Computed values

Within r2SCAN on an unrelaxed geometry taken from a crystal, gaseous Mn(tmeda)(C4H14NSi2)2 (C4H14NSi2 has SMILES C[SiH](C)[N-][SiH](C)C) (from the crystal with space group P21/c, 4 formula units per primitive cell) is found to have an energy of the S = 3/2 state relative to the S = 5/2 state of 170 kJ/mol and an energy of the S = 1/2 state relative to the S = 5/2 state of 229 kJ/mol.